InGaZnO4 in a low-density amorphous state at 4.75 g/cm³, Zn atom (bonded to 3 O and 1 H; to 4 O without the defect; 1.88 Å from the defect) at an O vacancy holding one H (charge +1; as H on metal; the missing O was bonded to 1 Ga and 3 Zn; nearest metals Ga at 1.7 Å, Zn at 2.0 Å, Zn at 2.3 Å, Zn at 2.6 Å and Ga at 3.8 Å) by r²SCAN (remark: such values missed their lab check; a learned potential made the glass) => zinc-67 quadrupolar coupling C_Q 27.3 MHz, electric field gradient asymmetry parameter 0.49